Simulation summary

Task: estimate the mBEEF result for MgCd3S4 (R3m) ((10-10) plane strained biaxially by -4.5%, remaining dimensions unchanged).
Answer: calculated minimum direct band gap 2.335 eV

Q: What does rVV10 give for S (Cmme) (under an applied pressure of 4 GPa)?
A: The calculated minimum direct band gap is 0.414 eV.

Task: estimate the HSE06 result for InAl3Sb4 (Pmm2).
Answer: calculated minimum direct band gap 1.611 eV

Q: What does HISS+SOC give for Mg2Nb2S7 (C2/m)?
A: The calculated minimum direct band gap is 1.935 eV and the hole eff. mass (directional harmonic avg.) is 0.985 m_e.